r²SCAN run on (101) tetragonal MgGa2SnN4 surface (space group P-42_1c, #114) finished: surface energy = 2.10 J/m²
r²SCAN run on (110) monoclinic YSc2Ge6SbTe12 surface (space group C2/m, #12) finished: surface energy = 0.27 J/m²
GGA-PBEsol run on Th2Cr2C3 (space group C2/m), (111) surface, no spin finished: surface energy = 2.03 J/m²
r2SCAN+U+rVV10 run on (011) orthorhombic Ti(OH)4 surface (space group Fdd2, #43) finished: surface energy = 0.56 J/m²
r²SCAN run on (010) orthorhombic Ba2BiVO6 surface (space group Cmc2_1, #36) finished: surface energy = 0.48 J/m²
r2SCAN+rVV10 run on (100) tetragonal LiMgBeInTe4 surface (space group I-4, #82) (remark: perhaps lowered by a distortion) finished: surface energy = 0.79 J/m²
r²SCAN run on (02-21) rhombohedral Y6Pt7Zn surface (space group R-3, #148) finished: surface energy = 1.17 J/m²
r²SCAN run on CsAcTh2Te4 (space group R-3m), (0001) surface finished: surface energy = 0.31 J/m²
r2SCAN+rVV10 run on (11-2) triclinic (N2O)(SO2F2)2 surface (space group P1, #1) finished: surface energy = 0.12 J/m²
r²SCAN run on (331) cubic Sc6Pd16Ge7 surface (space group Fm-3m, #225) finished: surface energy = 1.43 J/m²
r²SCAN run on PtInSn (space group F-43m), (110) surface finished: surface energy = 0.90 J/m²
r2SCAN+rVV10 run on (110) orthorhombic As2S9 surface (space group C222_1, #20) finished: surface energy = 0.13 J/m²
r²SCAN run on (211) cubic Sc2Fe3Co surface (space group P4_332, #212) finished: surface energy = 2.24 J/m²
r²SCAN run on (310) cubic Si3As2H6 surface (space group I-43m, #217) finished: surface energy = 0.01 J/m²
r²SCAN run on (001) monoclinic Y3BiS6 surface (space group P2_1/m, #11) finished: surface energy = 0.54 J/m²
r²SCAN run on Sr2YNbO6 (space group P21/c), (11-2) surface finished: surface energy = 1.20 J/m²
r²SCAN run on Na2ZrTeO6 (space group R3), (0001) surface finished: surface energy = 0.39 J/m²
r²SCAN run on (001) tetragonal ordered In1.5Ga0.5S3 surface (space group I4_1/amd, #141) finished: surface energy = 0.26 J/m²
r2SCAN+rVV10 run on (100) monoclinic Ba4TiBi4 surface (space group C2/c, #15) finished: surface energy = 0.39 J/m²
r²SCAN run on (105) orthorhombic Sc4ZrN5 surface (space group Immm, #71) finished: surface energy = 1.43 J/m²
r2SCAN+rVV10 run on (001) monoclinic Tl2WO4 surface (space group C2, #5), alternative termination (remark: may be polar) finished: surface energy = 0.47 J/m²
r²SCAN run on Rb2CuSbSe4 (space group I-4), (001) surface finished: surface energy = 0.28 J/m²
r²SCAN run on (11-21) hexagonal LaMgPd surface (space group P-62m, #189) finished: surface energy = 0.94 J/m²
r²SCAN run on (11-21) trigonal LiCu2NbS4 surface (space group P3_1, #144) (remark: may be polar) finished: surface energy = 0.52 J/m²